According to DFT (r2SCAN), Sn3SrBa2O9 (P-3m1, No. 164) has a mixing enthalpy with respect to Pm-3m BaSnO3 and Pm-3m SrSnO3 of 1.665 meV per atom.